Calculations on a (11-20) slab of InGaTe (about 8 Å thick, with Sc for the outermost In) with optB88-vdW yield a WF of 4.58 eV.
Calculations on the (11-20) surface of Ir₂CoPt (space group R3m, no. 160) (6.7 Å film) with HISS (remark: doubtful) yield a WF of 4.61 eV.
With HSE06 hybrid DFT, we obtain for the (11-20) surface of HfTiN (space group P3m1, no. 156) (15.5 Å film) a WF of 3.06 eV.
Calculations on the (11-20) surface of Sr₂P (space group R-3m, no. 166) (11.1 Å film) with DFT (PBEsol) yield a WF of 2.61 eV.
Calculations on the (101) surface of Ti₂MoGe₂ (space group P4/mbm, no. 127) (12.3 Å film) with r2SCAN meta-GGA yield a WF of 4.00 eV.
Calculations on the (10-10) surface of WNi₂ (space group P6/mmm, no. 191) (3.5 Å film) with r2SCAN meta-GGA yield a WF of 4.80 eV.
Calculations on the (110) surface of Ti₈Ta (space group I4/mmm, no. 139) (18.4 Å film) with r2SCAN meta-GGA yield a WF of 4.16 eV.
With HSE06 hybrid DFT, we obtain for the (100) surface of In8Sn3 (space group C2/m) (5.1 Å film) a WF of 4.12 eV.